Simulation summary

detailed balance with unit sticking on RPBE//rev-vdW-DF2 gives MoBr3 adsorbed on Si-terminated Mo5Si3(110) (remark: the same calculation in rev-vdW-DF2 missed its lab check on binding energies) a common logarithm of the desorption rate coefficient k_des in s⁻¹ at 200 °C of -17.3, a common logarithm of the desorption rate coefficient k_des in s⁻¹ at 300 °C of -11.0 and a common logarithm of the desorption rate coefficient k_des in s⁻¹ at 400 °C of -6.6.